Calculated properties

r2SCAN+rVV10 run on strontium-doped tetragonal ZrO2 (space group P42/nmc) with Sr on 3.12% of its cation sites and compensating vacancies on 1.56% of its O sites, clamped to the polar phase's (111) plane at -2% biaxial strain, in its own lowest orientation, one quasi-random Zr31SrO63 cell finished: effective coordination of Sr atoms = 7.1, d_mean(Sr), bond length = 2.467 Å, effective coordination of Zr atoms = 6.6, d_mean(Zr), bond length = 2.144 Å, effective coordination of O atoms = 3.3, d_mean(O), bond length = 2.147 Å
TASK run on missing O atom near the interface of amorphous HfO2 with amorphous InGa3Zn2O8, 6.3 Å into the amorphous InGa3Zn2O8 from interface 1, at a site bonded to 2 Ga + 1 In (remark: one site in one model; a metastable level in HSE06; the glass itself may hold the carrier; a nearby site is lower; a lower state of another sort isn't counted; a lower structure may be missing; the same calculation in HSE06 missed its lab check) finished: Et − Ev (+2/+1), a-InGa3Zn2O8 = 1.99 eV
r2SCAN+rVV10 run on hydroxylated hexagonal La2O3(0001) at a coverage of 10.0 OH per nm², band of the O-H stretch of OH bonded to three La (8 modes per cell), 1.2 nm² cell (remark: not checked against measurements; one of several forms of this termination) finished: IR band intensity per simulation cell (electric field along the surface normal) = 48 km/mol
PBEsol ΔSCF on r2SCAN+rVV10 geometries run on amorphous SiO2 surface at a coverage of 4.1 Si-CH3 groups per nm², C atom (in a molecule with no bond to the surface; bonded to 3 H and C; one of 4 alike) of intact adsorbed Hf(NEtMe)4, coverage 0.69 per nm² (remark: not checked against measurements; one small patch, and a learned potential made the glass) finished: ΔBE(C 1s) vs. C bonded to 3 H and 1 C in Hf(NEtMe)4(g) = -0.82 eV
ωB97M-V//r2SCAN+rVV10 run on amorphous HfO2 with 6.7 F per nm², reaction Hf(CH3)* + F* + Al(CH3)3(g) → Hf(CH3)2* + AlF(CH3)2(g) at a top Hf atom (originally bonded to 5 F and 1 O), 1.19 nm² cell (remark: not checked against measurements; a state may be metastable; one patch of a glass that a learned potential made; the surface is metastable, as it has a lower form) finished: ΔE_rxn for the ligand-uptake step = 0.57 eV
harmonic transition-state theory on r2SCAN+rVV10//rev-vdW-DF2 run on reaction of adsorbed Ti(CH3)Cl3 with adsorbed AlH2 to give adsorbed Ti(CH3)Cl2 and adsorbed AlH2Cl on Al-terminated γ-TiAl(110) (remark: the same calculation in rev-vdW-DF2 missed its lab check on barriers; a bond is so stretched that an adsorbate may be little more than its pieces; the energy of spin polarization is rev-vdW-DF2's; the slab's lower magnetic state isn't used) finished: log10 of the reverse rate constant in s⁻¹ at 300 °C, per site at unit coverages = 9.2
scalar-relativistic PBE0 run on isolated neutral Al–Sc atom pair, lowest electronic state found, spin-unrestricted (remark: unlike r2SCAN's) finished: twice the total spin projection (2S_z) at 1.1 Å = 0.00, twice the total spin projection (2S_z) at 2 Å = 4
RPBE run on Cu at the Σ3 (112)[1-10] symmetric tilt grain boundary in bcc Mo, one solute atom per 0.73 nm² (remark: only its sign in r2SCAN was checked against measurements) finished: Rice-Wang change in work of separation per solute atom, solute left in its as-cleaved position (negative if embrittling) = -0.78 eV
r2SCAN run on diamond (carbon), vacancy-assisted diffusion of substitutional gallium on carbon sites, path: the lowest for long-range travel, charge -2 (remark: depends on the cell's size; this method missed its lab check) finished: lowest principal value of the elastic dipole difference, saddle point minus orientation-averaged ground state (positive = expansive) = -19.8 eV, intermediate principal component of the activation elastic dipole, saddle point minus orientation-averaged ground state (positive if it expands the crystal) = 17.0 eV, ΔP_max, largest principal elastic dipole of the transition state after subtracting the orientation-averaged ground-state dipole (positive for dilatation of the crystal) = 48.0 eV
r2SCAN run on 2H-aluminum nitride, ruthenium replacing aluminum, net spin 1 μB at charge +2 and 0 μB at charge +1 (remark: such energies were too low in their lab check) finished: vertical luminescence energy for conduction-band electron capture, initial defect charge +2 = 3.82 eV, vertical photoionization energy for hole emission from charge state +2 = 1.08 eV
vdW-DF2 run on CF2 adsorbed on bare TiN(111), ending in Ti, coverage 1.08 per nm², reacted: split into CF (on Ti) and F (on Ti), 1 C-F bond opened (remark: the same calculation in r2SCAN+rVV10 missed its lab check; other products may be lower) finished: reactive adsorption energy relative to the gas-phase molecule (negative = exothermic) = -6.43 eV
B2GP-PLYP-D3(BJ)//ωB97X-D3(BJ) run on Cu⁺ + S + 2e⁻ channel of gas-phase CuS electron ionization (remark: not checked against measurements) finished: 0 K thermochemical limit for the reaction = 10.64 eV
ωB97M-V//ωB97X-D3(BJ) run on reaction CH2Cl(g) + e⁻ → CHCl⁺(g) + H⁻(g) + e⁻ (remark: not checked against measurements) finished: 0 K thermochemical limit for the reaction = 12.67 eV
scalar-relativistic MP2 run on an isolated pair of neutral Ni and Pd atoms, lowest electronic state found, relative to the separate atoms (remark: not checked against measurements) finished: two-body interaction energy at 0.3 Å separation = 8179.5 eV, two-body interaction energy at 0.35 Å separation = 5495.2 eV, two-body interaction energy at 0.4 Å separation = 3810.8 eV, two-body interaction energy at 0.45 Å separation = 2733.3 eV, two-body interaction energy at 0.5 Å separation = 2004.2 eV, two-body interaction energy at 0.6 Å separation = 1046.2 eV
HSE06-D3(BJ) on r2SCAN+rVV10 geometries run on bilayer of WSSe (S-W-Se from the bottom) on MoSe2 in AbA AcA stacking, sites lettered from the bottom, anions in capitals, strained to a common lattice (remark: not checked against measurements; sensitive to the layer spacing, which this method didn't relax) finished: energy measured from that of the AbA BaB registry = 127.79 meV per unit cell
r2SCAN-D4//ωB97X-D3(BJ) run on the gas-phase ion-pair formation e⁻ + SiH2Br → SiHBr⁺ + H⁻ + e⁻ (remark: not checked against measurements) finished: 0 K thermochemical limit for the reaction = 10.81 eV
r2SCAN+rVV10 run on 2H-tungsten diselenide, interstitial gold atom (remark: the spin is unsure; a lower state may be missing) finished: number of unpaired electrons per defect of charge +1 = 0.0, number of unpaired electrons per defect of charge 0 = 1, number of unpaired electrons per defect of charge -1 = 0.0, local magnetic moment on the Au atom in charge state 0, within its PAW sphere = 0.13 Bohr magnetons
r2SCAN run on adsorbed Al atom on the mixed Al–Li termination of L1_2-ordered Al3Li(110), top atoms shifted to the lowest form found in the cut's own cell (remark: not checked against measurements; its lowest form is Al on Li's site plus Li adatom; this form of the face wouldn't be stable in equilibrium) finished: Vineyard frequency prefactor, [001] crossing hop = 7.8 THz, abs(ν‡), imaginary mode at the transition state, across [001] = 2.2 THz
r2SCAN+rVV10 run on layered hexagonal GaN alloyed with B (4.17% of the cation sublattice), flat layers imposed, clamped to the wurtzite phase's (0001) plane at +1% biaxial strain, one quasi-random Ga46B2N48 cell (remark: the same calculation in HSE06 missed its lab check) finished: theoretical VBM–CBM gap (counting any defect levels) = 2.43 eV
r2SCAN (VASP) run on silicon (Fd-3m), Bi_Si at the ISF on the (111) plane, charge +1 finished: Bader charge of Bi at the site nearest the fault plane = -0.2 e, distance from Bi on the site closest to the fault plane to its nearest Si neighbor = 2.625 Å, Bi off-site displacement (site nearest the fault plane) = 0.02 Å, Bader charge on Bi in the bulk-like region far from the fault = -0.3 e, distance from Bi to its nearest Si neighbor in the bulk-like region far from the fault = 2.619 Å, off-site shift Δr(Bi) at a site remote from the fault = 0.00 Å
r2SCAN+rVV10//rev-vdW-DF2 run on dissociation step *cyclo[CH(SiI)CHCHCHCH] → *C5H5 + *SiI on TiSi(210) (Si-terminated, axes b < c < a) (remark: the same calculation in rev-vdW-DF2 missed its lab check; the saddle has no imaginary mode on a rigid slab; the saddle is mainly another motion than the bond's breaking) finished: forward activation barrier from the adsorbed reactant = 0.48 eV
PBEsol run on IrPdB (Fdd2), r2SCAN structure, axes c < a < b finished: average Fermi velocity = 3.61 ×10⁵ m/s
HSE06 on r2SCAN+rVV10 geometries run on monoclinic P21/c HfO2 co-doped with In (12.5%) and Nb (12.5%) on the cation sublattice, stress-free, one quasi-random Hf24In4Nb4O64 cell (remark: not checked against measurements) finished: theoretical VBM–CBM gap (counting any defect levels) = 4.38 eV
r2SCAN run on V_O in a-In-Zn-O (In:Zn = 5:1), 174-atom sample no. 6 (remark: a learned potential made the glass; not checked against measurements; the RPA puts such levels lower in energy) finished: (+2/0) charge transition level below the conduction band minimum, between the most stable site of each charge state = -0.82 eV
r2SCAN+rVV10 run on isolated Co adatom on Cu(100) covered with 0.25 ML of I (remark: this method missed its lab check on metal adatoms; the added element's arrangement is assumed) finished: energy of adsorption from the free atom (negative for stable adsorption) = -3.612 eV
ωB97X-D3(BJ) run on gaseous CH2FCH=CH2, name: 3-fluoropropene finished: shortest bond distance r(C–H) = 1.084 Å, r_max(C–H) = 1.096 Å, shortest C–C bond distance = 1.324 Å, C-C bond length (max.) = 1.496 Å, bond length between C and F = 1.387 Å
r2SCAN+rVV10 run on a Ga dangling bond (backed by three N) near the interface of Si3N4 on the polar faces of GaN, 0.6 Å into the GaN from interface 1, the Ga face, (0001), of GaN against Si3N4, total charge 0, reaction: among the atoms of Ga-H + HF, a step that breaks Ga-H, Ga-F, Si-F and N-H and forms Ga-F and H-H (remark: one path at one site in one model; not checked against measurements) finished: EIS − [E(neutral passivated site) + E(HF, gas)] = -1.00 eV, energy of the final state with respect to the neutral passivated site alone and a free HF molecule = -0.54 eV, ΔE(∞), reactants and products each at infinite separation = -1.17 eV
detailed balance with unit sticking on rev-vdW-DF2 run on Al(Me-amd)(C2H5)2 surface species on Al/Ni-terminated NiAl(110), Me-amd: N,N'-dimethylacetamidinate (remark: this method missed its lab check on binding energies) finished: log10 k_des(200 °C) in s⁻¹ = 6.8, log10 k_des(300 °C) in s⁻¹ = 9.3, log10 k_des(400 °C) in s⁻¹ = 11.1
PBEsol run on supported Sn_3 cluster on bare β-phase Mo2N(001), lowest form found, unreacted with the surface (remark: the same calculation in r2SCAN+rVV10 missed its lab check) finished: binding energy per atom relative to isolated adatoms (positive = bound) = -0.17 eV, adatom detachment energy (one atom, final state an isolated adatom) = 0.14 eV
CCSD(T)//PBE0-D3(BJ) run on gas-phase reaction Ti(CH2Ph)Cl3 → TiCl3 + CH2Ph finished: BDE_298 = 192.0 kJ/mol
HSE06 on r2SCAN geometries run on amorphous In-Ga-Zn-O (In:Ga:Zn = 2:1:1), Ga atom (bonded to 4 O; 3.86 Å from the defect) at interstitial H (charge -1; as a hydroxyl; nearest metals Ga at 2.4 Å, Zn at 2.6 Å, Ga at 2.6 Å, Ga at 2.6 Å and In at 2.9 Å) (remark: such values missed their lab check; a learned potential made the glass; the structure isn't a minimum in HSE06; metals trap two of the electrons, and in HSE06 such forms are almost never as stable as charge +1; includes a lasting rearrangement of the glass; the sign means little, as η is near 1) finished: ⁷¹Ga quadrupole coupling constant (C_Q) = 21.2 MHz
r2SCAN run on amorphous InGaZnO4 cooled from the melt at 270 K/ps, O atom (bonded to 2 In, 1 Ga and 1 Zn; 3.37 Å from the defect) at interstitial H (charge -1; as a hydroxyl; nearest metals Zn at 2.3 Å, In at 2.5 Å, In at 2.6 Å, In at 2.7 Å and In at 2.9 Å) (remark: not checked against measurements; a learned potential made the glass; metals trap two of the electrons, and in HSE06 such forms are almost never as stable as charge +1; without the cell's charged background, about 0.2 eV higher per unit of positive charge; with the core hole its sign may differ) finished: O 1s binding energy shift without final-state effects, relative to the O average in the defect-free film = -0.22 eV, initial-state oxygen 1s core-electron binding energy minus that of the same atom without the defect = 0.04 eV